Simulation summary

With GGA-PBEsol, we obtain for NbMoN2 [Cm] (+2% biaxial strain in the (001) plane, other dimensions held) a density of states within about 0.4 eV of the Fermi energy of 0.395 states/eV per atom, a strain energy per atom of 20.46 meV/atom and an average in-plane stress (tensile positive) of 15.97 GPa. With GGA-PBEsol, we obtain for SnSi₂O₆ [C222, no. 21] a calculated density of 3.084 g/cm3, a mean distance to the closest neighbouring atom of 1.652 angstrom, a length of lattice vector a of 5.213 angstrom, a lattice parameter b of 9.537 angstrom, a lattice constant c of 5.867 angstrom and an avg. NN distance at the Sn site (4 neighbors) of 1.927 angstrom.